DFT results

DFT-r2SCAN run on tetragonal Zr5Ru4Pt (space group P4/mmm) finished: unscreened intraband plasma energy = 4.42 eV, minimum unscreened ħω_p over polarizations = 4.36 eV, lowest plasmon excitation energy = 11.89 eV, solar absorptance of an opaque sample = 43 %, visible light transmittance of a 10 nm film = 26 %, energy width ΔE of the hyperbolic window = 0.00 eV